First-principles data

## pristine RuAl(110), C atom (in C11H22HfN3; bonded to H and 2 C, and to Ru of the surface; one of 2 alike) of reacted HfCp(NMe2)3 (split into C11H22HfN3 (on Al and Ru) and H (on Ru)), at a coverage of 1.00/nm²
r2SCAN on r2SCAN+rVV10 geometries results
remark: other products may be lower
ground-state partial charge on C from Bader analysis: -0.18 e
atoms-in-molecules (AIM) charge on C with the core vacancy present and its charge counted: -1.24 e
increase in the adsorbate's Bader electron population with the core hole (an overestimate of the charge transfer): 0.77

## Cu(111) (clean surface), C atom (bonded to 2 H, C and I) of intact adsorbed EtI, at a coverage of 1.14/nm²
r2SCAN on r2SCAN+rVV10 geometries results
ground-state partial charge on C from Bader analysis: -0.14 e
atoms-in-molecules (AIM) charge on C with the core vacancy present and its charge counted: -1.11 e
increase in the adsorbate's Bader electron population with the core hole (an overestimate of the charge transfer): 0.96

## 4H-SiC (space group P63mc), F on C's site next to P on C's site, 4H polytype, charge 0, on the C site with 4 Si at 1.89 Å
DFT-r2SCAN results
Q_C (Bader, single atom at r = 2.8 Å from the defect centre): -2.72 e
Q_Si (Bader, single atom at r = 2.8 Å from the defect centre): 2.66 e
Q_C (Bader, single atom at r = 3.2 Å from the defect centre): -2.76 e
Q_Si (Bader, single atom at r = 3.3 Å from the defect centre): 2.02 e
Q_Si (Bader, single atom at r = 3.6 Å from the defect centre): 2.64 e
Q_C (Bader, single atom at r = 3.8 Å from the defect centre): -2.76 e

## bare Ru(0001), C atom (in C9H9O3Ru; bonded to 3 C and Ru) of the adsorbed product of the step Ru(dmbd)(CO)3 → C9H9O3Ru* + H* (Ru(dmbd)(CO)3 dissociates at a C-H bond of one of the diene's methyls; dmbd = 2,3-dimethylbutadiene), coverage 0.99 per nm²
r2SCAN on r2SCAN+rVV10 geometries results
remark: the product may have lower forms
ground-state partial charge on C from Bader analysis: -0.17 e
atoms-in-molecules (AIM) charge on C with the core vacancy present and its charge counted: -1.17 e
increase in the adsorbate's Bader electron population with the core hole (an overestimate of the charge transfer): 0.79

## amorphous InGaZnO4 with a surface OH density of 6.9 nm⁻², C atom (bonded to 3 H and N; one of 2 alike) of intact adsorbed HNMe2, at a coverage of 0.86/nm²
r2SCAN on r2SCAN+rVV10 geometries results
remark: one small patch, and a learned potential made the glass; the surface is metastable, as it has a lower form
ground-state partial charge on C from Bader analysis: 0.32 e
atoms-in-molecules (AIM) charge on C with the core vacancy present and its charge counted: -0.79 e
increase in the adsorbate's Bader electron population with the core hole (an overestimate of the charge transfer): 0.15
range of initial-state C 1s core-level shifts among like atoms (max − min): 0.13 eV

## α-cristobalite SiO2 (101) with silanol number α_OH = 4.9 nm⁻² (single silanols), C atom (in C2H7HfO3Zn; bonded to 2 H, C and Zn) of the adsorbed product of the step Hf-O-H* + ZnEt2 → Hf-O-ZnEt* + C2H6 (earlier: HfCl4 binds at O-H and loses Cl as HCl, then H2O replaces the grafted group's Cl with OH, releasing HCl (three times)), at a coverage of 0.61/nm²
r2SCAN on r2SCAN+rVV10 geometries results
remark: the product may have lower forms
ground-state partial charge on C from Bader analysis: -0.29 e
atoms-in-molecules (AIM) charge on C with the core vacancy present and its charge counted: -1.15 e
increase in the adsorbate's Bader electron population with the core hole (an overestimate of the charge transfer): 0.08

## bare Mo(110), C atom (bonded to H, 2 C and Zr; one of 5 alike) of intact adsorbed ZrCp(NMe2)3, coverage 0.89 per nm²
r2SCAN on r2SCAN+rVV10 geometries results
ground-state partial charge on C from Bader analysis: -0.17 e
range of initial-state C 1s core-level shifts among like atoms (max − min): 0.10 eV

## Ir(111) (clean surface), C atom (bonded to 3 C and Ru; one of 2 alike) of intact adsorbed Ru(EtCp)2, at a coverage of 0.98/nm²
r2SCAN on r2SCAN+rVV10 geometries results
remark: partly dissociated, with a bond stretched by over 18%; at best metastable, as a reacted form is lower
ground-state partial charge on C from Bader analysis: -0.06 e
range of initial-state C 1s core-level shifts among like atoms (max − min): 0.09 eV

## hydroxylated (0001) slab of wurtzite ZnO (bridging OH: 5.6 nm⁻²), C atom (in C2H5O3Zn; bonded to 2 H, C and Zn) of the adsorbed product of the step O-ZnEt* + O3 → O-Zn(CH2CH2-OOOH)* (earlier: ZnEt2 binds at O-H and loses Et as C2H6), at a coverage of 0.92/nm²
r2SCAN on r2SCAN+rVV10 geometries results
remark: the slab has an unscreened polarization field; the product may have lower forms
ground-state partial charge on C from Bader analysis: -0.26 e
atoms-in-molecules (AIM) charge on C with the core vacancy present and its charge counted: -1.13 e
increase in the adsorbate's Bader electron population with the core hole (an overestimate of the charge transfer): 0.22

## ZrO2(-111) (monoclinic, clean surface), C atom (in C5HF6O2; bonded to O and 2 C; one of 2 alike) of reacted hexafluoroacetylacetone (enol) (split into C5HF6O2 (on Zr) and H (on O)), at a coverage of 0.75/nm²
r2SCAN on r2SCAN+rVV10 geometries results
remark: other products may be lower
ground-state partial charge on C from Bader analysis: 0.90 e

## pristine TiN(100), C atom (bonded to 2 H and 2 C) of intact adsorbed EtCOOH, at a coverage of 0.86/nm²
r2SCAN on r2SCAN+rVV10 geometries results
remark: at best metastable, as a reacted form is lower
ground-state partial charge on C from Bader analysis: 0.09 e

## amorphous HfO2 with a surface OH density of 6.7 nm⁻², C atom (bonded to 3 H and C; one of 2 alike) of intact adsorbed AlMe2(OiPr), at a coverage of 0.84/nm²
r2SCAN on r2SCAN+rVV10 geometries results
remark: one small patch, and a learned potential made the glass
ground-state partial charge on C from Bader analysis: 0.00 e
atoms-in-molecules (AIM) charge on C with the core vacancy present and its charge counted: -1.09 e
increase in the adsorbate's Bader electron population with the core hole (an overestimate of the charge transfer): 0.11
range of initial-state C 1s core-level shifts among like atoms (max − min): 0.09 eV

## clean (100) facet of the cubic polymorph of TaN (distorted structure), C atom (in C3H9Si; bonded to 3 H and Si; C-Si 1.89 Å; one of 2 alike) of reacted SiMe3Cl (split into C3H9Si (on Ta) and Cl (on Ta)), at a coverage of 0.65/nm²
r2SCAN on r2SCAN+rVV10 geometries results
remark: the thin slab distorts; the surface is metastable, as it has a lower form; other products may be lower
ground-state partial charge on C from Bader analysis: -0.74 e
atoms-in-molecules (AIM) charge on C with the core vacancy present and its charge counted: -1.40 e
increase in the adsorbate's Bader electron population with the core hole (an overestimate of the charge transfer): 0.48
range of initial-state C 1s core-level shifts among like atoms (max − min): 0.07 eV

## gaseous butanethiol (BuSH), C atom (bonded to 2 H and 2 C; the lower in binding energy of 2 such), free molecule
r2SCAN on r2SCAN+rVV10 geometries results
ground-state partial charge on C from Bader analysis: 0.08 e
atoms-in-molecules (AIM) charge on C with the core vacancy present and its charge counted: -1.05 e

## W(110) (clean surface), C atom (bonded to H, 2 C and Ru; C-C 1.41 to 1.43 Å, C-Ru 2.32 Å; one of 2 alike) of intact adsorbed Ru(EtCp)2, at a coverage of 0.88/nm²
r2SCAN on r2SCAN+rVV10 geometries results
remark: partly dissociated, with a bond stretched by over 18%
ground-state partial charge on C from Bader analysis: -0.18 e
atoms-in-molecules (AIM) charge on C with the core vacancy present and its charge counted: -1.25 e
increase in the adsorbate's Bader electron population with the core hole (an overestimate of the charge transfer): 0.88
range of initial-state C 1s core-level shifts among like atoms (max − min): 0.11 eV

## hydroxylated anatase TiO2(001) slab with 4.7 terminally bound OH per nm² of surface, C atom (in C9H21O6Ti; bonded to H, O and 2 C; one of 2 alike) of the adsorbed product of the step O-Ti(OiPr)3* + O3 → O-Ti(OiPr)2(OCMe2-OOOH)* (earlier: Ti(OiPr)4 binds at O-H and loses OiPr as iPrOH), at a coverage of 0.78/nm²
r2SCAN on r2SCAN+rVV10 geometries results
remark: the real surface's full reconstruction is left out; the product may have lower forms
ground-state partial charge on C from Bader analysis: 0.55 e
atoms-in-molecules (AIM) charge on C with the core vacancy present and its charge counted: -0.52 e
increase in the adsorbate's Bader electron population with the core hole (an overestimate of the charge transfer): 0.14
range of initial-state C 1s core-level shifts among like atoms (max − min): 0.20 eV

## hydrogen-passivated Si0.5Ge0.5(100)-2×1 surface (one H on each dimer atom), C atom (in C7H7O; bonded to 2 H, O and C) of reacted benzaldehyde (turned into C7H7O (with H from the slab, on Si)), at a coverage of 0.82/nm²
r2SCAN on r2SCAN+rVV10 geometries results
remark: one random arrangement of the alloy; other products may be lower
ground-state partial charge on C from Bader analysis: 0.53 e
atoms-in-molecules (AIM) charge on C with the core vacancy present and its charge counted: -0.58 e
increase in the adsorbate's Bader electron population with the core hole (an overestimate of the charge transfer): 0.16

## β-Si3N4(0001) with 6.0 NH2 and 6.0 NH per nm², C atom (bonded to 3 H and B; one of 3 alike) of intact adsorbed BMe3, coverage 0.67 per nm²
r2SCAN on r2SCAN+rVV10 geometries results
ground-state partial charge on C from Bader analysis: -0.56 e
atoms-in-molecules (AIM) charge on C with the core vacancy present and its charge counted: -1.30 e
increase in the adsorbate's Bader electron population with the core hole (an overestimate of the charge transfer): 0.10
range of initial-state C 1s core-level shifts among like atoms (max − min): 0.13 eV

## clean (010)-oriented NiSi surface (Pnma convention, b shorter than a and c), C atom (in C10H10Ru; bonded to H and 2 C, and to Si of the surface) of reacted RuCp2 (rearranged), at a coverage of 0.89/nm²
r2SCAN on r2SCAN+rVV10 geometries results
remark: the thin slab distorts; the surface is metastable, as it has a lower form; other products may be lower
ground-state partial charge on C from Bader analysis: -0.58 e
atoms-in-molecules (AIM) charge on C with the core vacancy present and its charge counted: -1.30 e
increase in the adsorbate's Bader electron population with the core hole (an overestimate of the charge transfer): 0.60

## pristine NiAl(110), C atom (bonded to 2 F, and to Ni of the surface) of intact adsorbed CF2, at a coverage of 1.08/nm²
r2SCAN on r2SCAN+rVV10 geometries results
remark: at best metastable, as a reacted form is lower
ground-state partial charge on C from Bader analysis: 1.11 e
atoms-in-molecules (AIM) charge on C with the core vacancy present and its charge counted: 0.36 e
increase in the adsorbate's Bader electron population with the core hole (an overestimate of the charge transfer): 1.20

## amorphous Al2O3 with 7.2 OH per nm², C atom (bonded to 3 H and S) of intact adsorbed MeSH, coverage 0.90 per nm²
r2SCAN on r2SCAN+rVV10 geometries results
remark: one small patch, and a learned potential made the glass; the surface is metastable, as it has a lower form
ground-state partial charge on C from Bader analysis: -0.14 e
atoms-in-molecules (AIM) charge on C with the core vacancy present and its charge counted: -1.14 e
increase in the adsorbate's Bader electron population with the core hole (an overestimate of the charge transfer): 0.11

## cubic RuSi (ruthenium monosilicide) (space group Pm-3m), C interstitial migration, at the highest-energy saddle point for 3D diffusion, C coordinated by 3 Si and 2 Ru
DFT-r2SCAN results
q_Bader(C): -1.53 e
C Bader volume: 9.4 Å³

## pristine CoSi2(111) terminated by a complete Si–Co–Si triple layer, C atom (bonded to 3 H and C) of intact adsorbed BuSH, at a coverage of 0.91/nm²
r2SCAN on r2SCAN+rVV10 geometries results
remark: the hole is probably overscreened in this small cell
atoms-in-molecules (AIM) charge on C with the core vacancy present and its charge counted: -1.08 e
increase in the adsorbate's Bader electron population with the core hole (an overestimate of the charge transfer): 0.30

## cubic ZrN (zirconium(III) nitride) (space group Fm-3m), V_Zr–C complex, C with 1 N in its coordination shell, host N pushed out of the lattice sites
DFT-r2SCAN results
q_Bader(C): -0.86 e
C Bader volume: 9.3 Å³